First-principles data

LAK on r²SCAN geometries predicts that a Zn atom (bonded to 4 O; 3.84 Å from the defect) at an O vacancy holding one H (charge -1; as H on metal; the missing O was bonded to 1 Ga and 3 Zn; nearest metals Zn at 1.8 Å, Zn at 1.9 Å, Zn at 2.0 Å, Ga at 3.0 Å and In at 3.3 Å) in amorphous form of InGaZnO₄ (remark: such values missed their lab check; a learned potential made the glass; it may ionize in a larger cell; metals trap two of the electrons, and in HSE06 such forms are almost never as stable as charge +1) has a ⁶⁷Zn NQCC (C_Q) of -16.4 MHz.